DFT results

Within CHGNet 0.3.0 (machine-learned potential), monoclinic Cu<sub>2</sub>In (space group C2/c, monoclinic) (biaxially strained by +2.4% in the (010) plane, cell otherwise fixed) (remark: without LO-TO splitting) is found to have a highest zone-center phonon of 142 cm⁻¹.